β-Si3N4(0001) with 6.0 OH and 6.0 NH per nm², carrying the product of O-H* + Ru(dmpd)2 → O-Ru(dmpd)* + Hdmpd, reaction Ru(dmpd)* + H2 → RuH* + Hdmpd, 1.50 nm² supercell | HSE06-D3(BJ)//r2SCAN+rVV10 (remark: not checked against measurements; a spin crossing wasn't calculated; the precursor's own reaction is doubtful; the saddle may be that of another motion; the slab has a lower form) | activation barrier (from the adsorbed state) 0.46 eV | transition-state energy (relative to the separated reactants) 0.18 eV
amorphous HfO2 with 6.7 OH per 100 Å² of surface, reaction O-H* + Hf(NO3)4 → O-Hf(NO3)3* + HNO3 at a full inhibitor layer of (dimethylamino)trimethylsilane (bound by SiMe3(NMe2) + H* → SiC3H9* + C2H7N; 2.5 per nm²), less one molecule per cell,, 1.19 nm² supercell | ωB97M-V//r2SCAN+rVV10 (remark: not checked against measurements; from a constrained structure, not a true saddle; one patch of a glass that a learned potential made; the true top may be higher) | transition-state energy (relative to the separated reactants) -0.89 eV | activation barrier (from the adsorbed state) 1.54 eV | shift of the transition-state energy by the inhibitor (inhibited less uninhibited surface, each at its best site) 0.76 eV
clean Ru(0001) surface, reaction [C2H3O2]* + Ru(cymene)(chd) → [C2H3O2]Ru(cymene)* + chd (Ru(cymene)(chd) = (1,3-cyclohexadiene)(p-cymene)ruthenium) at a full inhibitor layer of acetic acid (bound by AcOH → C2H3O2* + ½ H2; 7.6 per nm²), supercell area 1.57 nm², p_gas = 10 Pa | transition-state theory on rev-vdW-DF2//r2SCAN+rVV10 (remark: not checked against measurements; a spectator ligand has slipped on or left its metal; from a constrained structure, not a true saddle; the constraint may raise the top; with estimated vibrations) | log10 of the net rate per site in s⁻¹, ignoring competing reactions (150 °C) -34.6 | log10 of the net rate per site in s⁻¹, ignoring competing reactions (250 °C) -28.5
dimerized Si(100)-(2×1) slab bearing one NH2 per dimer along one side of the row and one H per dimer along the other, reaction Mo(CO)6 → MoC6O6(NH2)* (in which the surface's Si-N bond parts, with what it took from the surface in brackets), 1.18 nm² supercell | optB88-vdW//r2SCAN+rVV10 (remark: r2SCAN+rVV10 missed its lab check on barriers) | activation barrier (from the adsorbed state) 1.18 eV | transition-state energy (relative to the separated reactants) 0.57 eV
clean amorphous Al2O3, reaction [C6H6N]* + Ru(tmm)(CO)3 → [C6H6N]Ru(tmm)(CO)2* + CO (Ru(tmm)(CO)3 = tricarbonyl(trimethylenemethane)ruthenium) at a full inhibitor layer of aniline (bound by aniline → C6H6N* + H*; 2.7 per nm²), supercell area 1.11 nm², p_gas = 10 Pa | transition-state theory on r2SCAN+rVV10 (remark: not checked against measurements; an unconfirmed saddle; one patch of a glass that a learned potential made; with estimated vibrations) | Arrhenius activation energy of the reaction from the adsorbed state (250 °C) 2.19 eV | log10 of the prefactor of the reaction from the adsorbed state in s⁻¹ (250 °C) 14.1 | log10 of the rate constant of the reaction from the adsorbed state in s⁻¹ (250 °C) -7.0 | log10 of the reverse rate constant in s⁻¹ (250 °C) 7.5 | log10 of the reaction probability per collision (250 °C) -16.2
clean Cu(100) surface, bis(ethylcyclopentadienyl)ruthenium adsorbed on a full inhibitor layer of aniline (bound by aniline → C6H6N* + ½ H2; 3.9 per nm²), supercell area 1.01 nm², p_gas = 10 Pa | transition-state theory on r2SCAN+rVV10 (remark: not checked against measurements; crowded by its periodic images; with estimated vibrations) | log10 of the equilibrium fractional coverage by the intact molecule, ignoring reactions (250 °C) -7.0
W(110) surface covered by half a monolayer of oxygen on triply coordinated sites in a (2×1) pattern, MoO2Cl2 adsorbed on a full inhibitor layer of (dimethylamino)trimethylsilane (bound by SiMe3(NMe2) → SiC3H9* + C2H6N*; 1.2 per nm²), 1.70 nm² supercell | transition-state theory on rev-vdW-DF2//r2SCAN+rVV10 (remark: not checked against measurements; with estimated vibrations) | Arrhenius activation energy of molecular desorption (400 °C) 1.65 eV | log10 of the rate constant of molecular desorption in s⁻¹ (250 °C) 2.3 | log10 of the rate constant of molecular desorption in s⁻¹ (400 °C) 5.9 | log10 of the rate constant of molecular desorption in s⁻¹ (550 °C) 8.1
bare TiN(100) surface, reaction [C6H6O3P]* + Ru(tmm)(CO)3 → [C6H6O3P]Ru(tmm)(CO)2* + CO (Ru(tmm)(CO)3 = tricarbonyl(trimethylenemethane)ruthenium) at a full inhibitor layer of phenylphosphonic acid (bound by PhPO3H2 → PC6H6O3* + ½ H2; 4.5 per nm²), less one molecule per cell,, 1.78 nm² supercell | r2SCAN+rVV10 | Bader charge of the reacting O atom at the transition state -1.47 e | Bader charge of the reacting Ru atom at the transition state 0.89 e | Bader charge of the reacting C atom at the transition state 1.14 e
amorphous SiO2 with 4.1 OH per 100 Å² of surface, reaction CoCp(CO)2 → Co(C5H5)(CO)* + CO (CoCp(CO)2 = dicarbonyl(cyclopentadienyl)cobalt) at a full inhibitor layer of bis(dimethylamino)dimethylsilane (bound by SiMe2(NMe2)2 + H* → SiC4H12N* + C2H7N; 2.1 per nm²), less one molecule per cell,, 1.45 nm² supercell | r2SCAN+rVV10 (remark: not checked against measurements; one patch of a glass that a learned potential made; the reference layer relaxed to a lower form; the slab has a lower form) | transition-state energy (relative to the separated reactants) 1.50 eV | activation barrier (from the adsorbed state) 2.16 eV | shift of the transition-state energy by the inhibitor (inhibited less uninhibited surface, each at its best site) 0.24 eV | reaction energy (from the separated reactants to the adsorbed products) 1.47 eV | reaction energy (from the separated reactants to the separated products) 1.70 eV
Mo(110) surface covered by half a monolayer of oxygen on triply coordinated sites in a (2×1) pattern, reaction Ru(tmm)(CO)3 → RuC6H6O2* + CO* (Ru(tmm)(CO)3 = tricarbonyl(trimethylenemethane)ruthenium) at a full inhibitor layer of aniline (bound by aniline → C6H6N* + ½ H2; 3.9 per nm²), less one molecule per cell,, 1.82 nm² supercell | rev-vdW-DF2//r2SCAN+rVV10 (remark: not checked against measurements) | reaction energy (from the separated reactants to the adsorbed products) 0.51 eV
clean Pt(111) surface, HfCl4 adsorbed on a full inhibitor layer of pyridine (bound by pyridine → C5H4N* + ½ H2; 4.2 per nm²), less one molecule per cell,, 1.67 nm² supercell | transition-state theory on rev-vdW-DF2//r2SCAN+rVV10 (remark: not checked against measurements; it binds more strongly between the inhibitors; rates may be too high at low temperature; with estimated vibrations) | Arrhenius activation energy of molecular desorption (250 °C) 0.63 eV | log10 of the rate constant of molecular desorption in s⁻¹ (150 °C) 9.7 | log10 of the rate constant of molecular desorption in s⁻¹ (250 °C) 11.1 | log10 of the rate constant of molecular desorption in s⁻¹ (350 °C) 12.1
amorphous InGaZnO4 with 6.9 OH per nm², reaction Ru(tmm)(CO)3 → Ru(tmm)(CO)2* + CO (Ru(tmm)(CO)3 = tricarbonyl(trimethylenemethane)ruthenium) at a full inhibitor layer of aniline (bound by aniline + OH* → C6H6N* + H2O; 4.3 per nm²), less one molecule per cell,, 1.16 nm² cell | r2SCAN+rVV10 (remark: one patch of a glass that a learned potential made; the slab has a lower form) | reacting Ru-O distance at the transition state 2.65 Å | reacting Ru-C distance at the transition state 2.88 Å